Calculated properties

Crystal	Case	Theory	Remark	Result
CHNH2_ad → CHNH_ad + H_ad on PtSi (011) (Si-terminated, axes b < a < c)	-	rev-vdW-DF2	not checked against measurements	reaction energy at infinite separation of the adsorbed species -0.18 eV
the reaction CH3O* → CH3* + O* on Al-terminated θ-CuAl2(001)	-	optB88-vdW//rev-vdW-DF2	not checked against measurements	reaction energy at infinite separation of the adsorbed species -1.60 eV
reaction Mo(Cp)* → Mo(cyclo[CCHCHCHCH])* + H* on Si-terminated hexagonal MoSi2(10-11)	-	r2SCAN+rVV10//rev-vdW-DF2	this method puts whole depositions too far uphill	reaction energy at infinite separation of the adsorbed species -0.16 eV
clean Si(001)-2×1	reaction BH3(g) → BH2* + H* (dissociative adsorption; BH2 goes to the Ge atom and H to the Si atom) at the two atoms of one dimer (bare Si and bare Ge), 2.36 nm² cell	RPBE//r2SCAN+rVV10	not checked against measurements; other bonds change too	reaction energy with the separated reactants as the zero of energy, to the product -1.31 eV
the reaction Ni(CH3CH(CH3)NC(CH3)NC(CH3)CH3)(iPr-amd)* → Ni(iPr-amd)* + CH3CH(CH3)NC(CH3)NC(CH3)CH3* on Al/Ni-terminated NiAl(110)	iPr-amd: N,N'-diisopropylacetamidinate	optB88-vdW//rev-vdW-DF2	this method puts whole depositions too far uphill	reaction energy at infinite separation of the adsorbed species -0.24 eV
reaction Hf(N(CH3)2)(NH2)* + H* → Hf(NH2)* + HN(CH3)2* on Hf/N-terminated HfN(100)	-	rev-vdW-DF2	this method puts whole depositions too far uphill; the program warned about an electronic state	reaction energy at infinite separation of the adsorbed species 1.75 eV
reaction Ti(CH3CH(CH3)O)4(NH2)* → Ti(CH3CH(CH3)O)4* + NH2* on N/Ti-terminated TiN(100)	-	optB88-vdW//rev-vdW-DF2	this method puts whole depositions too far uphill	reaction energy at infinite separation of the adsorbed species 0.37 eV
the reaction cyclo[CH(SiCl)CHCHCHCH]* → cyclo[CH(Si)CHCHCHCH]* + Cl* on Si-terminated NbSi2(10-12)	-	rev-vdW-DF2	not checked against measurements	reaction energy at infinite separation of the adsorbed species -0.65 eV